Computed values

Compound & Method & Remark & d$_{min}$(adatom–Ta) at the lowest-energy adsorption site [Å] & z$_{ad}$ − z$_{top}$(clean) at the lowest-energy site [Å] & Bader charge at the lowest-energy site [e] & Adatom spin moment magnitude (Hirshfeld) at the preferred adsorption site [μ_B] \\
\hline
a single W adatom on Ta(110) with Zn in a quarter of its top layer & r²SCAN+rVV10 & the added element's arrangement is assumed & 2.45 & 1.38 & -0.58 & 0.00 \\